DFT results

When the band of the antisymmetric stretch of H bonded to two Ge (one mode per cell) at the reacting site after the step H* + H* → H2(g) (with both atoms from the first of two neighbouring top atoms that aren't dimerised (GeH-H and GeH-H); each site atom also has an outer H) on H-covered Ge(001)-2×1 (2.6 nm² cell) is calculated with r²SCAN+rVV10 (remark: not checked against measurements; this method's intensities are noisy on Si and Ge, and weak ones by twofold or more; the product may have lower forms), the out-of-plane IR intensity per cell is 0.0 km/mol.

When the band of the Si-N stretch of NH2 bonded to Si (mixed with the motion of the slab's own bonds; one mode per cell) at the reacting site before the step N-H* + SiMe3Cl → N-SiMe2Cl* + CH4 on (0001) face of beta-Si3N4 carrying 6.0 NH2 sites and 6.0 NH sites per nm² (1.5 nm² cell) is calculated with DFT (PBEsol) (remark: not checked against measurements; rough, from few k-points), the infrared intensity per cell, sum of the two in-plane polarizations is 110 km/mol.

When the band of the Hf-N stretch of N bonded to two C and Hf (mixed with the skeletal bend at N bonded to two C and Hf; rock of CH3 bonded to N; the 3rd highest in wavenumber of 3 such; one mode per cell) at the reacting site after the step O-H* + Hf(NEtMe)4 → O-Hf(NEtMe)3* + HNEtMe on SiO2 (amorphous, surface OH: 4.1 nm⁻²) (1.5 nm² cell) is calculated with rev-vdW-DF2 (remark: not checked against measurements; one small patch, and a learned potential made the glass; the product may have lower forms), the out-of-plane IR intensity per cell is 0.8 km/mol.

When the band of the bend of SiH bonded to Ge and two Si (4 modes per cell) at the reacting site before the step H* + H* → H2(g) (at two bonded surface atoms (Si-H and Ge-H)) on (110) surface of silicon covered by hydrogen atoms (1.3 nm² cell) is calculated with DFT (PBEsol) (remark: not checked against measurements), the out-of-plane IR intensity per cell is 1.4 km/mol.

When the band of the Si-H stretch of SiH bonded to two Cl and Si (one mode per cell) at the reacting site after the step SiH2Cl2(g) → SiHCl2* + H* (at the two atoms of one dimer (bare Si and bare Si)) on clean Si0.75Ge0.25(001)-2×1 (2.4 nm² cell) is calculated with rev-vdW-DF2 (remark: not checked against measurements; the product may have lower forms), the out-of-plane IR intensity per cell is 0.4 km/mol.

We ran r²SCAN+rVV10 on the band of the umbrella of CH3 bonded to Si (3 modes per cell) at the reacting site after the step O-H* + SiMe3Cl → O-SiMe3* + HCl on hydroxylated m-HfO2(-111) surface (OH coverage: 2.3 nm⁻² terminal, 2.3 nm⁻² bridging) (1.3 nm² cell) (remark: not checked against measurements; the product may have lower forms) and found that its out-of-plane IR intensity per cell is 22 km/mol.

We ran r²SCAN+rVV10 on the band of the C-H stretch of CH2 bonded to C and three Ru (the higher in wavenumber of 2 such; one mode per cell) at the reacting site before the step Et* + H* → C2H6 (earlier: C2H6 dissociates at a bond to H) on pristine Ru(0001) slab (1.0 nm² cell) (remark: not checked against measurements) and found that its out-of-plane IR intensity per cell is 2.9 km/mol.

We ran r²SCAN+rVV10 on the band of the rock of CH3 bonded to O (6 modes per cell) at the reacting site after the step O-H* + Hf(OMe)4 → O-Hf(OMe)3* + MeOH on hydroxylated α-Al2O3(0001) slab bearing 15.3 bridging OH per square nanometer of surface (1.4 nm² cell) (remark: not checked against measurements; the product may have lower forms) and found that its out-of-plane IR intensity per cell is 13 km/mol.

When the band of the antisymmetric N-H stretch of NH2 bonded to Si (2 modes per cell) on a-Si2N2O surface model with a mixed termination of NH2 at 1.7/nm², OH at 3.4/nm² and NH at 3.4/nm² (1.2 nm² cell) is calculated with DFT (PBEsol) (remark: not checked against measurements; one small patch, and a learned potential made the glass; rough, from few k-points), the infrared intensity per cell, sum of the two in-plane polarizations is 91 km/mol.

When the band of the rock of SH2 bonded to Zn (mixed with the wag of SH2 bonded to Zn; the higher in wavenumber of 2 such; one mode per cell) on zinc-blende ZnS(110) with 1 ML of H2S (one per surface Zn), one-third dissociated into SH and H (1.2 nm² cell) is calculated with r²SCAN+rVV10 (remark: not checked against measurements), the out-of-plane IR intensity per cell is 0.0 km/mol.

When the band of the skeletal bend at C bonded to As and three C (mixed with the rock of CH3 bonded to C; the 3rd highest in wavenumber of 3 such; 2 modes per cell) at the reacting site after the step AsH2C(CH3)3(g) → AsHC(CH3)3* + H* (at two bonded surface atoms (bare Al and bare As)) on clean AlAs(110) (1.4 nm² cell) is calculated with rev-vdW-DF2 (remark: not checked against measurements; the product may have lower forms), the out-of-plane IR intensity per cell is 0.0 km/mol.

We ran DFT (PBEsol) on the band of the bend of OH bonded to two Zr (the highest in wavenumber of 4 such; one mode per cell) at the reacting site after the step O-H* + MoO2Cl2 → O-MoO2Cl* + HCl on hydroxylated m-ZrO2(-111) surface at a bridging OH coverage of 4.5 nm⁻² (1.3 nm² cell) (remark: not checked against measurements; the product may have lower forms; rough, from few k-points) and found that its infrared intensity per cell, sum of the two in-plane polarizations is 140 km/mol.